ordered AgBS0.5TeSe0.5 (C2, #5)
functional: r2SCAN
mean distance between the silver site and the 4 closest atoms: 2.744 Å

Ag2Al2SSe3 (C2)
functional: r2SCAN
mean distance between the silver site and the 4 closest atoms: 2.644 Å

AgZnGaSe3 (Cm, #8)
functional: r2SCAN
mean distance between the silver site and the 4 closest atoms: 2.641 Å

CrAgSe4 (P2/m)
functional: r2SCAN
mean distance between the silver site and the 4 closest atoms: 2.530 Å

RbAgZnS2 (C2/c)
functional: r2SCAN
mean distance between the silver site and the 4 closest atoms: 2.619 Å

Ag2ZnSnSe3S (Cm, #8)
functional: r2SCAN
mean distance between the silver site and the 4 closest atoms: 2.620 Å